Computed values

* (0 1 0)-oriented Ag8Cd3ZrGe4Te12Se4 surface (space group Cm, No. 8): r2SCAN+rVV10 work function 5.1 eV
* RbCaSb (space group P4/nmm): DFT-r2SCAN net moment 0.0 μB per atom
* rhombohedral BTO: DFT-r2SCAN calculated band gap 2.9 eV [measured: BaTiO3 (tetragonal, P4mm): band gap 3.3 eV]
* zinc silicate-II: DFT-r2SCAN bulk modulus 150 GPa
* ordered Rb0.5K0.5Te (space group Pmc21, No. 26): HSEsol energy of formation -0.9 eV per atom
* BaZr4S8 (space group R-3m): DFT-r2SCAN energy of formation -2.0 eV per atom
* Cs3CdTe3 (space group C2/m, No. 12): DFT-r2SCAN electronic permittivity by r2SCAN 4.66
* (0 0 1)-oriented ordered Mg0.4Hg0.2Zn0.4Se surface (space group I-4m2, No. 119): r2SCAN+rVV10 ionization potential 6.2 eV
* AcTaO4 (space group Cmc21), (010) surface: DFT-r2SCAN surface energy 0.7 J/m²
* Cd2ZnSe3 (space group Imm2): r2SCAN+rVV10 energy of formation -0.8 eV per atom
* CuHg12Cd11O24 (space group C2/m, No. 12): r2SCANh energy of formation -0.8 eV per atom
* (0 2 1)-oriented Zn15RhO16 surface (space group Cm, No. 8): DFT-r2SCAN surface energy 1.1 J/m²
* BiFe(BO3)2 (space group R-3): r2SCAN+U density 5.85 g/cm³, energy above competing phases 11 meV/atom
* Bi4MgTe7 (space group P-3m1, No. 164): r2SCAN+rVV10 shear modulus 19 GPa, Young's modulus 47 GPa
* SrCdO2 (space group P4/mmm, No. 123): HSE06 with spin-orbit coupling calculated band gap 1.3 eV
* ScZr2N2 (space group Immm, No. 71): DFT-r2SCAN volume 14 Å³ per atom